First-principles data

r2SCAN meta-GGA run on ilmenite TiFeO3 (R-3) finished: ΔHf = -2.54 eV per atom; vs experimental value: formation enthalpy = -1233.3 kJ/mol (ilmenite, 298 K)